First-principles data

When Li5O4B [#1] is calculated with r2SCAN, the net magnetic moment μ is 0.00 μB/atom.
When RbBSe3 [#14] is calculated with r2SCAN+rVV10, the net magnetic moment μ is 0.00 μB/atom.
When alpha-MnSO4 is calculated with r2SCAN+rVV10, the net magnetic moment μ is 0.00 μB/atom.
When CsTlI3 [Pm-3m] is calculated with r2SCAN+rVV10, the net magnetic moment μ is 0.00 μB/atom.
When PbK4O3 [#4] is calculated with PBEsol, the net magnetic moment μ is 0.00 μB/atom.
We ran r2SCAN+rVV10 on FeMnK3S4 [#19] and found that its net magnetic moment μ is 0.00 μB/atom.
We ran r2SCAN on CrMnAs2 [P-3m1] and found that its net magnetic moment μ is 1.73 μB/atom.
We ran r2SCAN on LiBaMnAs2 [I-4m2] and found that its net magnetic moment μ is 0.80 μB/atom.
We ran PBEsol on Ti2CaO5 [#12] and found that its net magnetic moment μ is 0.00 μB/atom.
When CuLuSrS3 [#63] is calculated with HSEsol, the net magnetic moment μ is 0.00 μB/atom.
We ran r2SCAN on NaZr2N3 [P-3m1] and found that its net magnetic moment μ is 0.00 μB/atom.
When SrTlCs2Br5 [#140] is calculated with r2SCAN, the net magnetic moment μ is 0.00 μB/atom.
We ran PBE on Y3Ni [Pnma] and found that its net magnetic moment μ is 0.00 μB/atom.
When YPt4Al [P63mc] is calculated with r2SCAN, the net magnetic moment μ is 0.00 μB/atom.
When MnLiAsO4 [#63] is calculated with r2SCAN+U, the net magnetic moment μ is 0.00 μB/atom.
When wolframite-type WNiO4 is calculated with PBE, the net magnetic moment μ is 0.00 μB/atom.
When SrCrF4 [P4/mmm] is calculated with r2SCAN+U, the net magnetic moment μ is 0.00 μB/atom.
When UTaB4 [P6/mmm] is calculated with r2SCAN (remark: the magnetic order is undecided), the net magnetic moment μ is 0.00 μB/atom.
We ran r2SCAN on Ni2Co2MgB4 [#105] and found that its net magnetic moment μ is 0.00 μB/atom.
When Hf3TaC4 [Pm-3m] is calculated with r2SCAN, the net magnetic moment μ is 0.00 μB/atom.
We ran r2SCAN+rVV10 on Sr4Ti3O10 [I4/mmm] and found that its net magnetic moment μ is 0.00 μB/atom.
We ran r2SCAN on W7NbO24 [#1] (remark: the magnetic order is undecided) and found that its net magnetic moment μ is 0.03 μB/atom.
When TaK3Se4 [#215] is calculated with PBE, the net magnetic moment μ is 0.00 μB/atom.
We ran r2SCAN on RuAs2Te [P-1] and found that its net magnetic moment μ is 0.00 μB/atom.
When InGd3C [#221] is calculated with r2SCAN, the net magnetic moment μ is 0.00 μB/atom.
We ran r2SCAN+rVV10 on RbCsO [#14] and found that its net magnetic moment μ is 0.00 μB/atom.
We ran r2SCAN on RaTl2Te4 [#125] and found that its net magnetic moment μ is 0.00 μB/atom.
We ran r2SCAN on Be4CrTi [#164] and found that its net magnetic moment μ is 0.00 μB/atom.
We ran HSE06 on Tl3TaO4 [P63] and found that its net magnetic moment μ is 0.00 μB/atom.
We ran r2SCAN+U on KCr3O8 [C2/m] and found that its net magnetic moment μ is 0.00 μB/atom.
We ran PBE on Ni2PrGe2 [#129] (remark: 4f moments left out) and found that its net magnetic moment μ is 0.00 μB/atom.
When CrCuO4 [#63] is calculated with r2SCANh, the net magnetic moment μ is 0.00 μB/atom.